{"compound": "perovskite SrTiO3 with 4 Ca for Sr in 8 formula units", "system": "one quasi-random cell, (001) film clamped to the lattice of SrMoO3, space group Pm", "method": "r²SCAN+rVV10", "remark": "not checked against measurements; for one orientation of the dopants", "largest oxygen shift from the ideal position [Å]": 0.42}